Simulation summary

Within GGA-PBEsol, polar orthorhombic (Pca21) ZrO2 (stress-free, single domain, axis 1 the long one and 3 along the polarization as counted from fluorite) (remark: not checked against measurements) is found to have a piezoelectric tensor component d33 of -2.5 pm/V, a piezoelectric tensor component d31 of -2.3 pm/V, a piezoelectric tensor component d32 of -3.1 pm/V, a piezoelectric tensor component d15 of -3.1 pm/V, a piezoelectric tensor component d24 of 9.5 pm/V and a film piezoelectric modulus d33,f under substrate clamping, along c of -4.29 pm/V.